Computed values

a free-standing (211) film of 3 cation layers cut from antipolar orthorhombic (Pbca) HfO2, indexed on a 10.0 × 5.2 × 5.0 Å cell, bare
functional: one-shot HSE06 on r2SCAN+rVV10 orbitals and geometries
remark: not checked against measurements; the k-mesh can miss a band edge
EA (bulk band edge, mean of both faces): 2.25 eV

IGZO (InGaZnO4) (#10), Cr at the Ga position, Ga and Zn ordered in rows, charge +1, spin 1, about Cs symmetry, nucleus: O with 1 Cr at 1.81 Å, 1 Ga at 1.95 Å and 1 Zn at 2.06 Å, 1.81 Å from the atom with the most spin, mean of 2 alike
functional: hybrid DFT (HSE06)
smallest-magnitude principal value of the ¹⁷O hyperfine tensor: 5.09 MHz
¹⁷O principal hyperfine coupling constant (middle by magnitude): -8.73 MHz
oxygen-17 hyperfine interaction tensor eigenvalue farthest from zero: 9.68 MHz
A_iso^core(¹⁷O): -0.19 MHz

180°-twisted (antiparallel) PtSe2 bilayer whose stacking slides from AbC AcB to AbC BaC, at +2% biaxial strain, sites lettered from the bottom, anions in capitals
functional: optB86b-vdW
remark: not checked against measurements
lattice parameter fixed to that of the isolated monolayer at the same strain: 3.784 Å
change in the potential step ΔV = V(vacuum above) − V(vacuum below): -167.6 mV
switchable 2D polarization (half the absolute change in out-of-plane dipole moment per unit area): 0.742 pC/m
monolayer 2D elastic constant C11: 68.5 N/m
monolayer 2D elastic constant C12: 15.6 N/m

H-covered Ru(0001) (θ = 1 ML, fcc sites), C atom (in C2H3; bonded to 2 H and C, and to Ru of the surface) of reacted C2H2 (turned into C2H3 (with H from the slab, on Ru)), coverage 0.99 per nm²
functional: r2SCAN ΔSCF on r2SCAN+rVV10 geometries
remark: not checked against measurements; other products may be lower
C 1s binding energy shift vs. C bound to H and C in gaseous C2H2, after adding the work function of the adsorbate-free surface: -2.73 eV
initial-state part of the C 1s shift (relative to C bonded to H and C in gaseous C2H2, after adding the adsorbate-free surface's work function): 1.39 eV
final-state (screening) part of the C 1s shift (relative to C bonded to H and C in gaseous C2H2, after adding the adsorbate-free surface's work function): -4.12 eV

amorphous Al2O3 with 7.2 OH per nm², reaction O-H* + AlMe2(OiPr) → O-AlMe2* + iPrOH (AlMe2(OiPr) = isopropoxodimethylaluminium) at a full inhibitor layer of acetic acid (bound by AcOH + OH* → C2H3O2* + H2O; 5.4 per nm²), less one molecule per cell,, 1.11 nm² cell, gas at 10 Pa
functional: transition-state theory on optB88-vdW//r2SCAN+rVV10
remark: not checked against measurements; one patch of a glass that a learned potential made; the reference layer relaxed to a lower form; the slab has a lower form; with estimated vibrations
log10 of the first-order rate constant for reaction of the adsorbed species, in s⁻¹, at 250 °C: -2.8

gas-phase dissociation Si(allyl)(OMe)3 → Si(allyl)(OMe)2 + OCH3
functional: ωB97M-V//ωB97X-D3(BJ)
remark: not checked against measurements
BDE at 0 K: 5.02 eV

amorphous oxide with a metal composition of In:Ga:Zn = 5:1:3, In atom (bonded to 6 O; 3.72 Å from the defect) at interstitial H (charge -1; as H on metal; nearest metals In at 1.9 Å, In at 1.9 Å, In at 2.5 Å, In at 2.8 Å and Zn at 3.3 Å)
functional: LAK on r2SCAN geometries
remark: such values missed their lab check, which had only other elements; a learned potential made the glass; usually not the lowest form at this charge
C_Q (e²qQ/h) of ¹¹⁵In: -96 MHz

Si-doped m-HfO2 (P21/c), 6.25 cat% Si, clamped to the polar phase's (001) plane at -1% biaxial strain, in its own lowest orientation, one quasi-random Hf30Si2O64 cell
functional: DFT (PBEsol)
remark: not checked against measurements
mean strain-clamped static permittivity, electronic plus ionic: 18.7
out-of-plane static dielectric constant (constant strain, long axis parallel to the film normal, twofold axis perpendicular to it): 16.8
mean optical dielectric constant: 4.87
lowest principal clamped static permittivity ε^S: 16.2
middle eigenvalue of the static dielectric tensor at fixed strain: 17.5
largest principal static dielectric constant at fixed strain: 22.4

gaseous IrOBr2, name: dibromooxoiridium
functional: binary-encounter-Bethe (BEB) theory on Hartree-Fock orbitals with an ωB97M-V threshold
remark: not checked against measurements; its ionization threshold is unsure; Hartree-Fock's electronic state may differ from DFT's
total electron-impact ionization cross section at 70 eV: 12.9 Å²
total electron-impact ionization cross section at 100 eV: 12.6 Å²
total electron-impact ionization cross section at 200 eV: 10.1 Å²
total electron-impact ionization cross section at 500 eV: 5.96 Å²
total electron-impact ionization cross section at 1000 eV: 3.63 Å²

bulk InAs (F-43m) in which 1.56% of the indium sites are occupied by zinc (impurity density 2.8×10²⁰ cm⁻³), periodic array of neutral dopants, at the undoped r2SCAN+rVV10 lattice, no spin-orbit coupling
functional: TASK on r2SCAN geometries
remark: not checked against measurements
penetration of the Fermi level into the valence band: 0.117 eV
E_CBM − E_F: 0.787 eV

HfZrO4 (Cmmm), Ti on Hf's site
functional: r2SCAN with HSE06 band edges
remark: the carriers may be the host's own; a charge may not be stable; a further charge may be stable; this method missed its lab check
lowest thermodynamically stable charge state: -2 e

tungsten substituting for gallium together with added hydrogen near the amorphous HfO2/amorphous InGa3Zn2O8 interface, 4.0 Å into the amorphous InGa3Zn2O8 from interface 1
functional: hybrid DFT (HSE06)
remark: one site in one model; shallow levels aren't counted; includes a wider rearrangement of the stack
only stable charge state within the gap of amorphous InGa3Zn2O8: 4 e

TiN(111) bearing a full monolayer of O on the next N sites, one third of them capped with H, vs. amorphous SiO2 at 4.1 OH/nm², initial uptake of tetrakis(dimethylamido)zirconium with no inhibitor, precursor at 10 Pa
functional: transition-state theory on rev-vdW-DF2//r2SCAN+rVV10 (no better than guessing on published processes)
remark: this method missed its lab check on sticking probabilities; first steps on ideal surfaces, not a film's selectivity; one patch of a glass that a learned potential made; the slab has a lower form; this approach missed its lab check on selectivity; uptake on SiO2 may be too high; uptake on oxidised TiN is rough
orders of magnitude in uptake-rate ratio, oxidized TiN over SiO2, at 150 °C: 0.0
orders of magnitude in uptake-rate ratio, oxidized TiN over SiO2, at 250 °C: 0.0
orders of magnitude in uptake-rate ratio, oxidized TiN over SiO2, at 350 °C: 0.0

wz-GaN with a cation-site Sc concentration of 16.7%, (0001) film at 0% biaxial strain, one quasi-random Ga40Sc8N48 cell, single domain
functional: r2SCAN+rVV10
remark: not checked against measurements
piezoelectric constant e33: 1.21 C/m²
piezoelectric constant e31: -0.50 C/m²
piezoelectric constant e15: -0.29 C/m²
e31,f: -0.95 C/m²

gas-phase reaction AlCl2(NH2) → AlCl2 + NH2
functional: PBE0-D3(BJ)
remark: not checked against measurements
bond strength as the dissociation enthalpy at T = 298 K: 428.6 kJ/mol
ΔS_rxn at 298 K and 1 bar: 162 J/(mol K)

H3PO4 attack on a Si(CH3)2(NH2)-NHSiH3 cluster representing SiCN with Si–N bond rupture in aqueous medium, 3 further explicit waters, etchant at 1 mol/L, associative path
functional: r2SCAN-D4/SMD//B3LYP-D4
remark: this method missed its lab check; the change with temperature is unreliable; ωB97M-V's Si-N barriers are far below those from measured etch rates
lg(k/s⁻¹) per bond from Eyring theory at 80 °C and c(etchant) = 1 mol/L: 8.0
lg(k/s⁻¹) per bond from Eyring theory at 160 °C and c(etchant) = 1 mol/L: 8.1

Si-doped m-ZrO2 (P21/c), 6.25 cat% Si, clamped to the polar phase's (111) plane at -2% biaxial strain, in its own lowest orientation, one quasi-random Zr30Si2O64 cell
functional: HSE06 on r2SCAN+rVV10 geometries
remark: not checked against measurements; the monoclinic phase is strongly distorted
calculated E_gap (counting any defect levels): 5.7 eV

short-circuited VN(110)/Hf0.5Zr0.5O2(001)/VN(110) capacitor with a ferroelectric Pca2_1 film, 8 cation planes thick, ordered alloy, rock-salt VN strained to fit the film, single domain, polarization counted from cubic fluorite
functional: r2SCAN+rVV10
remark: not checked against measurements; the electrode is strained by up to 6.4%; an electrode reconstructed; an interface reacted
out-of-plane polarization ratio P_mid-film/P_bulk: 96 %

CF2 adsorbed on hydroxylated monoclinic ZrO2(-111), with 4.5 bridging OH per nm², coverage 0.75 per nm², reacted: split into CHOF (with OH from the surface, on Zr) and F (on Zr), 1 C-F bond opened
functional: r2SCAN+rVV10
remark: not checked against measurements; other products may be lower
reactive chemisorption energy, gas-phase reference (negative = exothermic): -1.97 eV

splitting of chemisorbed MoOCl4 into adsorbed MoOCl3 and a chlorine adatom on Si-terminated Mo5Si3(110)
functional: r2SCAN+rVV10//rev-vdW-DF2
remark: the same calculation in rev-vdW-DF2 missed its lab check; it probably has a faster way to split
activation barrier relative to the adsorbed reactant: 0.12 eV
TS energy vs. gas-phase reactant: -3.72 eV

rutile tin dioxide, N at the O position, charge +1, spin 1, about Cs symmetry, nucleus: Sn with 5 O at 1.99 to 2.06 Å and 1 N at 2.43 Å, 2.43 Å from the atom with the most spin
functional: r2SCAN on HSE06 geometries
remark: this charge is never the stable one
spin-up minus spin-down electron count in the atom's Voronoi cell: 0.003 electrons

Ga in place of one Ru atom 0.2 Å below the Ru/Si-terminated CsCl-type RuSi(110) surface
functional: RPBE on rescaled rev-vdW-DF2 geometries
remark: the same calculation in rev-vdW-DF2 missed its lab check on pure metals
substitution energy of Ga for Ru (Ga referenced to gas-phase GaH3 minus 3/2 H2, Ru to solid Ru): -0.01 eV
energy of segregation from the corresponding site 4.2 Å deep to this site (negative if favorable): -2.04 eV

a-SiCN:H with 39 at.% H (modeled as Si36N22C28H54), reaction Si-H + HCl → Si-Cl + H2 of one molecule with one Si-H bond, at one 1.5 Å bond picked for a low product, with the attacked Si bonded to 1 H, 1 N and 2 C, and the leaving H to 1 Si
functional: transition-state theory on r2SCAN+rVV10
remark: not checked against measurements; the glass is a bond-switching model; no tunnelling or back reaction
base-10 logarithm of the ZPE-inclusive rate prefactor in s⁻¹ at 25 °C: 11.9
lg k at 400 °C (rate constant k in s⁻¹, reactant molecule already beside the bond): 2.3
log10 per-bond rate (s⁻¹, equilibrated with 1 bar of gas, 400 °C): -0.7
base-10 logarithm of the ZPE-inclusive rate prefactor in s⁻¹ at 400 °C: 11.6
lg k at 900 °C (rate constant k in s⁻¹, reactant molecule already beside the bond): 6.2
log10 per-bond rate (s⁻¹, equilibrated with 1 bar of gas, 900 °C): 2.3

epsilon1-Cu3Ge (Pmmn), (011) top surface, current in that plane and perpendicular to [100], single crystal with fully diffuse surfaces, with the a axis shorter than b
functional: r2SCAN + a Boltzmann size-effect model
remark: not checked against measurements; its bulk resistivity comes from a calculation that missed its lab check
resistivity of a 5 nm wide square wire at 295 K: 26.6 μΩ-cm
resistivity of a 10 nm wide square wire at 295 K: 17.4 μΩ-cm
resistivity of a 20 nm wide square wire at 295 K: 12.7 μΩ-cm